First-principles data

An O atom (bonded to 1 In and 2 Ga; 3.06 Å from the defect) at an O vacancy holding one H (charge +1; as H on metal; the missing O was bonded to 2 In and 1 Ga; nearest metals Ga at 1.9 Å, In at 2.7 Å, Ga at 3.0 Å, Ga at 3.2 Å and In at 3.2 Å) in a-InGaO (In:Ga = 1:2) was studied in DFT-r2SCAN (remark: such values missed their lab check; a learned potential made the glass), where its ¹⁷O quadrupolar coupling constant C_Q equals 4.66 MHz and its asymmetry ηQ of the quadrupole coupling tensor equals 0.78.

An O atom (bonded to 3 Ga; 3.56 Å from the defect) at an O vacancy with one H 2.7 Å away (charge -1; as H on metal; the missing O was bonded to 1 In, 1 Ga and 1 Zn; the metals nearest to the vacant site are In at 1.3 Å, Ga at 1.6 Å, Zn at 2.7 Å, In at 3.1 Å and Ga at 3.4 Å) in amorphous phase of InGaZnO₄ (270 K/ps quench) was studied in DFT-r2SCAN (remark: such values missed their lab check; a learned potential made the glass; metals trap two of the electrons, and in HSE06 such forms are almost never as stable as charge +1), where its ¹⁷O quadrupolar coupling constant C_Q equals 6.21 MHz and its asymmetry ηQ of the quadrupole coupling tensor equals 0.43.

An O atom (bonded to 4 In; 3.83 Å from the defect) at an O vacancy holding two H (charge +2; as one H on metal and a hydroxyl; the missing O was bonded to 3 In and 1 Zn; nearest metals In at 2.0 Å, Zn at 2.3 Å, In at 2.4 Å, In at 2.8 Å and Zn at 2.8 Å) in amorphous multicomponent oxide with In, Ga and Zn cations in a mole ratio of 2:1:3 was studied in LAK on r2SCAN geometries (remark: such values missed their lab check; a learned potential made the glass), where its ¹⁷O quadrupolar coupling constant C_Q equals -2.40 MHz.

An O atom (bonded to 1 In and 2 Ga; 2.75 Å from the defect) at an O vacancy with one H 2.5 Å away (charge -1; as H on metal; the missing O was bonded to 3 In; the metals nearest to the vacant site are In at 1.6 Å, In at 1.9 Å, In at 2.2 Å, Ga at 3.2 Å and In at 3.5 Å) in amorphous In-Ga oxide (In:Ga = 1:1) was studied in HSE06 on r2SCAN geometries (remark: such values missed their lab check; a learned potential made the glass; metals trap two of the electrons, and in HSE06 such forms are almost never as stable as charge +1), where its ¹⁷O quadrupolar coupling constant C_Q equals 6.21 MHz.

Within DFT-r2SCAN, an O atom (bonded to 1 In, 1 Ga and 1 Zn; 2.66 Å from the defect) at an O vacancy (charge +2; the missing O was bonded to 2 In and 1 Zn; nearest metals In at 2.3 Å, Zn at 2.4 Å, In at 2.6 Å, Zn at 2.9 Å and In at 3.1 Å) in amorphous multicomponent oxide with In, Ga and Zn cations in a mole ratio of 4:1:1 (remark: such values missed their lab check; a learned potential made the glass) is found to have a ¹⁷O quadrupolar coupling constant C_Q of 5.11 MHz and an asymmetry ηQ of the quadrupole coupling tensor of 0.47.

An O atom (bonded to 2 Ga and 2 Zn; 2.99 Å from the defect) at an O vacancy (charge 0; the missing O was bonded to 3 Ga; nearest metals Ga at 1.4 Å, Ga at 1.7 Å, Ga at 2.4 Å, Zn at 3.4 Å and Zn at 3.7 Å) in a-GaZnO (Ga:Zn = 1:2) was studied in DFT-r2SCAN (remark: such values missed their lab check; a learned potential made the glass; includes a lasting rearrangement of the glass), where its ¹⁷O quadrupolar coupling constant C_Q equals -3.43 MHz and its asymmetry ηQ of the quadrupole coupling tensor equals 0.39.

Within r2SCAN with semicore states, an O atom (bonded to 3 In and 1 Ga at 2.01 to 2.24 Å) in amorphous In-Ga oxide (In:Ga = 2:1) (defect-free, quenched sample 4) (remark: such values missed their lab check; a learned potential made the glass) is found to have a ¹⁷O quadrupolar coupling constant C_Q of -2.32 MHz.

An O atom (bonded to 2 In and 1 Ga; to 3 In and 1 Ga without the defect; 2.52 Å from the defect) at an O vacancy with one H 3.7 Å away (charge -1; as H on metal; the missing O was bonded to 2 In and 1 Ga; the metals nearest to the vacant site are In at 2.0 Å, In at 2.0 Å, In at 3.4 Å, In at 3.4 Å and In at 3.5 Å) in a-InGaO (In:Ga = 3:1) was studied in HSE06 on r2SCAN geometries (remark: such values missed their lab check; a learned potential made the glass; metals trap two of the electrons, and in HSE06 such forms are almost never as stable as charge +1), where its ¹⁷O quadrupolar coupling constant C_Q equals 3.57 MHz.

Within LAK on r2SCAN geometries, an O atom (bonded to 1 In and 2 Zn; to 2 In and 2 Zn without the defect; 3.48 Å from the defect) at an O vacancy (charge 0; the missing O was bonded to 3 In and 1 Zn; nearest metals In at 1.6 Å, Zn at 1.8 Å, In at 2.0 Å, In at 2.9 Å and In at 3.7 Å) in a-InZnO (In:Zn = 2:1) (remark: such values missed their lab check; a learned potential made the glass; includes a lasting rearrangement of the glass) is found to have a ¹⁷O quadrupolar coupling constant C_Q of 3.37 MHz.

An O atom (bonded to 3 Ga; 1.98 Å from the defect) at interstitial H (charge +1; as a hydroxyl; nearest metals Zn at 2.4 Å, Ga at 2.6 Å, In at 2.7 Å, Ga at 2.9 Å and Ga at 3.3 Å) in amorphous In-Ga-Zn oxide (In:Ga:Zn = 1:4:1) was studied in DFT-r2SCAN (remark: such values missed their lab check; a learned potential made the glass), where its ¹⁷O quadrupolar coupling constant C_Q equals 4.74 MHz and its asymmetry ηQ of the quadrupole coupling tensor equals 0.10.

An O atom (bonded to 1 In, 1 Ga and 2 Zn; 3.05 Å from the defect) at interstitial H (charge +1; as a hydroxyl; nearest metals Ga at 2.3 Å, In at 2.5 Å, Ga at 2.8 Å, In at 2.9 Å and Zn at 3.0 Å) in amorphous In-Ga-Zn oxide (In:Ga:Zn = 5:1:3) was studied in HSE06 on r2SCAN geometries (remark: such values missed their lab check; a learned potential made the glass; includes a lasting rearrangement of the glass), where its ¹⁷O quadrupolar coupling constant C_Q equals 3.90 MHz.

An O atom (bonded to 2 Ga; 2.50 Å from the defect) at an O vacancy (charge +2; the missing O was bonded to 3 Ga; nearest metals Ga at 2.0 Å, Ga at 2.1 Å, Ga at 2.7 Å, Ga at 2.7 Å and Zn at 3.2 Å) in a-GaZnO (Ga:Zn = 5:1) was studied in LAK on r2SCAN geometries (remark: such values missed their lab check; a learned potential made the glass; the sign means little, as η is near 1), where its ¹⁷O quadrupolar coupling constant C_Q equals -4.20 MHz.

Within DFT-r2SCAN, an O atom (bonded to 1 Ga and 3 Zn; 2.90 Å from the defect) at interstitial H (charge -1; as H on metal; nearest metals Zn at 1.7 Å, Zn at 1.8 Å, Zn at 2.8 Å, Zn at 3.3 Å and Zn at 3.4 Å) in a-GaZnO (Ga:Zn = 1:5) (remark: such values missed their lab check; a learned potential made the glass; usually not the lowest form at this charge) is found to have a ¹⁷O quadrupolar coupling constant C_Q of -2.66 MHz and an asymmetry ηQ of the quadrupole coupling tensor of 0.73.

An O atom (bonded to 3 In and 1 Zn; 2.71 Å from the defect) at an O vacancy holding two H (charge +2; as one H on metal and a hydroxyl; the missing O was bonded to 3 In; nearest metals In at 1.9 Å, In at 2.3 Å, In at 2.7 Å, Zn at 3.3 Å and Zn at 3.4 Å) in a-InZnO (In:Zn = 1:1) was studied in DFT-r2SCAN (remark: such values missed their lab check; a learned potential made the glass; includes a lasting rearrangement of the glass), where its ¹⁷O quadrupolar coupling constant C_Q equals -2.19 MHz and its asymmetry ηQ of the quadrupole coupling tensor equals 0.32.

An O atom (neighbours In at 2.11 Å (which has 5 O), In at 2.25 Å (6 O), In at 2.30 Å (5 O), In at 2.34 Å (6 O); 2.25 Å from the defect) at an O vacancy (charge +2; the missing O was bonded to 4 In; nearest metals In at 2.3 Å, In at 2.7 Å, In at 2.7 Å, In at 2.8 Å and In at 3.4 Å) in amorphous In-Zn oxide (In:Zn = 5:1) was studied in DFT-r2SCAN (remark: such values missed their lab check; a learned potential made the glass; the sign means little, as η is near 1), where its ¹⁷O quadrupolar coupling constant C_Q equals 2.54 MHz and its asymmetry ηQ of the quadrupole coupling tensor equals 0.90.

Within DFT-r2SCAN, an O atom (bonded to 1 In and 3 Zn; 2.59 Å from the defect) at an O vacancy with one H 4.2 Å away (charge -1; as H on metal; the missing O was bonded to 2 In and 2 Zn; the metals nearest to the vacant site are In at 1.6 Å, Zn at 2.0 Å, Zn at 2.5 Å, In at 3.1 Å and Zn at 3.3 Å) in a-InZnO (In:Zn = 1:2) (remark: such values missed their lab check; a learned potential made the glass; it may ionize in a larger cell; metals trap two of the electrons, and in HSE06 such forms are almost never as stable as charge +1; the sign means little, as η is near 1) is found to have a ¹⁷O quadrupolar coupling constant C_Q of -2.43 MHz and an asymmetry ηQ of the quadrupole coupling tensor of 0.92.

Within HSE06 on r2SCAN geometries, an O atom (bonded to 2 In and 1 Ga; 2.88 Å from the defect) at interstitial H (charge +1; as a hydroxyl; nearest metals Zn at 2.5 Å, Zn at 2.5 Å, Ga at 2.5 Å, In at 2.7 Å and In at 3.2 Å) in amorphous multicomponent oxide with In, Ga and Zn cations in a mole ratio of 2:1:2 (remark: such values missed their lab check; a learned potential made the glass) is found to have a ¹⁷O quadrupolar coupling constant C_Q of 4.54 MHz.

Within LAK on r2SCAN geometries, an O atom (bonded to 1 In, 2 Ga and 1 Zn; 3.69 Å from the defect) at an O vacancy (charge 0; the missing O was bonded to 2 Ga and 1 Zn; nearest metals Ga at 1.6 Å, Ga at 1.9 Å, Zn at 2.6 Å, Ga at 3.0 Å and Ga at 3.1 Å) in amorphous In-Ga-Zn oxide (In:Ga:Zn = 1:2:1) (remark: such values missed their lab check; a learned potential made the glass) is found to have a ¹⁷O quadrupolar coupling constant C_Q of 1.22 MHz.

An O atom (bonded to 2 In and 1 Zn; 2.64 Å from the defect) at interstitial H (charge -1; as H on metal; nearest metals In at 1.8 Å, In at 2.1 Å, Ga at 2.7 Å, Ga at 2.8 Å and In at 3.2 Å) in amorphous In-Ga-Zn oxide (In:Ga:Zn = 2:3:1) was studied in HSE06 on r2SCAN geometries (remark: such values missed their lab check; a learned potential made the glass; the structure isn't a minimum in HSE06; usually not the lowest form at this charge; includes a lasting rearrangement of the glass), where its ¹⁷O quadrupolar coupling constant C_Q equals 4.86 MHz.

Within DFT-r2SCAN, an O atom (bonded to 3 Ga; 2.74 Å from the defect) at interstitial H (charge -1; as a hydroxyl; nearest metals Ga at 2.5 Å, In at 2.7 Å, Ga at 2.7 Å, Ga at 2.9 Å and Ga at 2.9 Å) in a-InGaO (In:Ga = 1:5) (remark: such values missed their lab check; a learned potential made the glass; metals trap two of the electrons, and in HSE06 such forms are almost never as stable as charge +1) is found to have a ¹⁷O quadrupolar coupling constant C_Q of 5.61 MHz and an asymmetry ηQ of the quadrupole coupling tensor of 0.10.

An O atom (bonded to 1 Ga and 3 Zn; 3.23 Å from the defect) at an O vacancy holding one H (charge +1; as H on metal; the missing O was bonded to 1 Ga and 2 Zn; nearest metals Zn at 1.7 Å, Zn at 2.0 Å, Ga at 2.9 Å, Ga at 3.0 Å and Ga at 3.4 Å) in a-GaZnO (Ga:Zn = 1:1) was studied in DFT-r2SCAN (remark: such values missed their lab check; a learned potential made the glass), where its ¹⁷O quadrupolar coupling constant C_Q equals 2.13 MHz and its asymmetry ηQ of the quadrupole coupling tensor equals 0.39.

Within HSE06 on r2SCAN geometries, an O atom (bonded to 3 In and 1 Ga; 2.55 Å from the defect) at an O vacancy with one H 3.3 Å away (charge -1; as H on metal; the missing O was bonded to 2 Ga and 1 Zn; the metals nearest to the vacant site are Ga at 1.6 Å, In at 2.0 Å, Ga at 2.2 Å, Zn at 3.3 Å and In at 3.7 Å) in amorphous In-Ga-Zn oxide (In:Ga:Zn = 10:1:1) (remark: such values missed their lab check; a learned potential made the glass; it may ionize in a larger cell; metals trap two of the electrons, and in HSE06 such forms are almost never as stable as charge +1; includes a lasting rearrangement of the glass) is found to have a ¹⁷O quadrupolar coupling constant C_Q of 3.93 MHz.

Within LAK on r2SCAN geometries, an O atom (bonded to 1 In and 3 Zn; 2.94 Å from the defect) at an O vacancy (charge +2; the missing O was bonded to 1 In and 3 Zn; nearest metals Zn at 2.3 Å, Zn at 2.3 Å, Zn at 2.5 Å, In at 2.5 Å and Zn at 3.1 Å) in a-InZnO (In:Zn = 1:3) (remark: such values missed their lab check; a learned potential made the glass; includes a lasting rearrangement of the glass) is found to have a ¹⁷O quadrupolar coupling constant C_Q of 2.46 MHz.

An O atom (bonded to 3 Ga; to 4 Ga without the defect; 3.97 Å from the defect) at an O vacancy holding two H (charge +2; as one H on metal and a hydroxyl; the missing O was bonded to 2 Ga and 1 Zn; nearest metals Ga at 1.7 Å, Zn at 2.0 Å, Ga at 2.5 Å, Zn at 2.9 Å and Ga at 3.1 Å) in amorphous Ga-Zn oxide (Ga:Zn = 2:1) was studied in LAK on r2SCAN geometries (remark: such values missed their lab check; a learned potential made the glass; includes a lasting rearrangement of the glass), where its ¹⁷O quadrupolar coupling constant C_Q equals 5.22 MHz.